gas-phase dissociation GeH3(SMe)⁺ → GeH2(SMe)⁺ + H by ωB97M-V//ωB97X-D3(BJ) (remark: not checked against measurements) → dissociation energy at 0 K 1.69 eV
the gas-phase dissociation GaMe(OH2)⁻ (in loosely held pieces) → Ga(OH2)⁻ (as loosely held pieces) + CH3 by ωB97M-V//ωB97X-D3(BJ) (remark: not checked against measurements; more diffuse functions might bind the anion more; the ion is at best metastable; a dipole-bound anion wouldn't show in this basis) → dissociation energy at 0 K 2.31 eV
gas-phase dissociation In(C5Me5)Me2⁻ (rearranged) → In(C5Me5)Me⁻ (rearranged) + CH3 by ωB97M-V//ωB97X-D3(BJ) (remark: not checked against measurements; a structure keeps a stray imaginary mode) → dissociation energy at 0 K 1.32 eV
gas-phase dissociation SeH(NHMe)⁻ (in loosely held pieces) → SeH⁻ + NHMe by ωB97M-V//ωB97X-D3(BJ) (remark: not checked against measurements) → dissociation energy at 0 K 0.44 eV
gas-phase dissociation Cu(CNMe)⁺ → Cu + CNMe⁺, CNMe: methyl isocyanide by ωB97M-V//ωB97X-D3(BJ) (remark: not checked against measurements) → dissociation energy at 0 K 6.75 eV
loss of neutral C<sub>2</sub>H<sub>4</sub> from gas-phase Cu(C<sub>2</sub>H<sub>4</sub>)⁺ to give Cu⁺ by ωB97M-V//ωB97X-D3(BJ) (remark: not checked against measurements) → dissociation energy at 0 K 2.11 eV
the gas-phase dissociation SiH3Et⁺ → SiH2Et + H⁺ by ωB97M-V//ωB97X-D3(BJ) (remark: not checked against measurements) → dissociation energy at 0 K 7.68 eV
Ru(CO)⁻ + I dissociation channel of isolated RuI(CO)⁻ by ωB97M-V//ωB97X-D3(BJ) (remark: not checked against measurements; includes a large, rough spin-orbit shift) → dissociation energy at 0 K 4.05 eV
SiCl<sub>2</sub>Br⁻ + I dissociation channel of isolated SiCl<sub>2</sub>BrI⁻ by ωB97M-V//ωB97X-D3(BJ) (remark: not checked against measurements) → dissociation energy at 0 K 1.26 eV
the gas-phase dissociation SnH3Br⁻ → SnH3 + Br⁻ by ωB97M-V//ωB97X-D3(BJ) (remark: not checked against measurements) → dissociation energy at 0 K 0.81 eV
O⁻ + HfCl dissociation channel of isolated HfOCl⁻ by ωB97M-V//ωB97X-D3(BJ) (remark: not checked against measurements) → dissociation energy at 0 K 7.83 eV
gas-phase dissociation HfCl4(OMe2)⁻ → HfCl3(OMe2)⁻ + Cl by ωB97M-V//ωB97X-D3(BJ) (remark: not checked against measurements) → dissociation energy at 0 K 5.09 eV
gas-phase fragmentation of TaCl<sub>2</sub>Br⁺ to Br⁺ and neutral TaCl<sub>2</sub> by ωB97M-V//ωB97X-D3(BJ) (remark: not checked against measurements; a ground state's spin is unsure) → dissociation energy at 0 K 8.29 eV
gas-phase dissociation SiMe2(OSiH3)⁺ → SiMe(OSiH3) + CH3⁺ by ωB97M-V//ωB97X-D3(BJ) (remark: not checked against measurements) → dissociation energy at 0 K 5.99 eV
gas-phase dissociation OiPr⁺ (rearranged) → iPr + O⁺, parent molecule: isopropoxyl radical by ωB97M-V//ωB97X-D3(BJ) (remark: not checked against measurements; unsure, as CCSD(T) disagrees) → dissociation energy at 0 K 12.19 eV
Fe(CO)<sub>2</sub>⁻ + I dissociation channel of isolated FeI(CO)<sub>2</sub>⁻ by ωB97M-V//ωB97X-D3(BJ) (remark: not checked against measurements; unsure, as CCSD(T) disagrees; spin-contaminated; a ground state's spin is unsure) → dissociation energy at 0 K 4.10 eV